Computed values

formula	space group	case	method	result
Ca₂GaPb	#38	-	r2SCAN meta-GGA	DOS near EF (about ±0.2 eV) 0.275 states/eV per atom; average vF 4.973 10⁵ m/s
Ti₂O₃	#167	in the unit cell of V₂O₃	PW91	DOS near EF (about ±0.2 eV) 0.510 states/eV per atom
Co₂NiSi₆	#164	+3.6% shear, axes [1-100] and [11-20]	DFT (PBE)	DOS near EF (about ±0.2 eV) 0.238 states/eV per atom; strain energy per atom 3.962 meV per atom; τ 2.811 GPa
MgLiSn	F-43m	+3% uniaxial strain along [111]	DFT-LDA	DOS near EF (about ±0.2 eV) 0.429 states/eV per atom; average vF 8.320 10⁵ m/s; strain energy per atom 2.635 meV per atom; uniaxial stress (+ tensile, − compressive) 1.265 GPa